DFT results

GW (G₀W₀@r²SCAN) predicts that the beryllium cadmium telluride BeCd2Te3 (P3m1) (under biaxial strain of -1.2% in the (0001) plane) has a calculated energy gap of 2.03 eV.

PBEsol+D3(BJ) predicts that Al2BP3 (I-4m2) (+2.25% shear strain between [001] and [110]) has a calculated smallest valence-to-conduction band gap at the same k-point of 0.831 eV.

MS1 predicts that lanthanum diselenide (C2/m) has a cell volume per atom of 29.8 Å^3/atom.

DFT-PBEsol gives K2PbSe2O8 (R-3m) (remark: without LO-TO splitting) a maximum zone-center phonon frequency (no LO-TO splitting) of 876 cm-1.

LDA (VWN) gives the hafnium cobalt boride HfCo2B2 (I4/mmm) a near-Fermi-level density of states (DOS, window half-width ≈ 0.2 eV) of 0.377 states/eV per atom.

DFT-PBEsol predicts that the beryllium cadmium zinc telluride BeCd2ZnTe4 (R3m) has a softest optical mode frequency at q = 0 (negative if unstable) of 24.47 cm-1.

PET-OMAD-S (machine-learned potential) predicts that ZnIr2Te4 (Fd-3m) has a speed of sound (longitudinal, polycrystalline) of 3.525 km s⁻¹, a shear sound speed (polycrystalline) of 1.752 km s⁻¹ and a θD from the mean sound velocity of 199.8 K.

PET-OMat-S (machine-learned potential) predicts that Ru2NiAl3 (P4/mmm) has a softest optical mode frequency at q = 0 (negative if unstable) of 121.4 cm-1.

WC predicts that SrY2Se4 (Fd-3m) has a calculated smallest valence-to-conduction band gap at the same k-point of 2.186 eV.

HISS predicts that intermetallic TaNb5Ru2 (I4/mmm) has a cell volume per atom of 16.7 Å^3/atom.

DFT (r2SCAN) gives the silver copper aluminum sulfide AgCuAl2S4 (I-42m) a harmonic mean of the directional hole effective masses of 0.712 m₀.

DFT (r2SCAN) predicts that Zr3ON (R-3) has a phonon resistivity ρph perpendicular to c at T = 300 K of 106.5 micro-ohm cm, a c-axis resistivity due to electron-phonon scattering at 300 K of 56.40 micro-ohm cm, an EPC constant λ of 0.673 and an electron MFP at 300 K of 2.437 nm.

DFT-PBEsol gives the aluminum indium oxide Al3InO4 (Amm2) (remark: doubtful: the cell and its end members may not have kept one structure) an enthalpy of mixing ΔH_mix from the I4/mmm end members InO and AlO of -21.05 meV/atom.

hybrid DFT (HSE06) gives Lu2Tl2SSe3 (P3m1) a calculated smallest valence-to-conduction band gap at the same k-point of 2.861 eV.

Experiment gives unstrained ZrN (fcc, Fm-3m) a resistivity of 21 μΩ cm. DFT-PBEsol predicts that B1 zirconium(III) nitride (under biaxial strain of +3% in the (111) plane) has a bulk resistivity at room temperature of 12.9 micro-ohm cm.

PET-MAD-S 1.6 (machine-learned potential) gives InAl3AsSb3 (Amm2) an incompressibility of 52 GPa.

DFT (LDA) gives intermetallic TiAuZnGa (Pmmm) a near-Fermi-level density of states (DOS, window half-width ≈ 0.2 eV) of 0.574 states/eV per atom and an avg. Fermi velocity vF of 4.428 10⁵ m/s.

Experimentally, Al2O3 (phase not stated) has a band gap of 8.7 eV. DFT (LDA) gives aluminum(III) oxide (P63/mmc) a calculated energy gap of 4.54 eV.

vdW-DF3-opt2 gives BaSbSi (P-6m2) (on the lattice of BaGeSi) (remark: doubtful) an avg. Fermi velocity vF of 7.020 10⁵ m/s.

HISS predicts that the gold copper indium oxide AuCuIn2O4 (P-6m2) (P = 4 GPa) has a calculated energy gap of 2.07 eV.

CHGNet 0.3.0 (machine-learned potential) predicts that NiCuSb2 (P-3m1) (+2% biaxial strain in the (11-20) plane, other dimensions held) (remark: without LO-TO splitting) has a maximum zone-center phonon frequency (no LO-TO splitting) of 154 cm-1.

SevenNet-0 (machine-learned potential) predicts that intermetallic V2Ni3Pd (Pmm2) has a θD from the mean sound velocity of 359.8 K.

DFT-PBEsol predicts that CsInW2O8 (P-3m1) has a ΔHf of -2.10 eV per atom.

DFT (LDA) gives Cs2K2OI2 (I4/mmm) a c33 of 30.81 GPa, a c44 of 0.68 GPa and a Voigt-Reuss-Hill Poisson ratio ν_VRH of 0.362.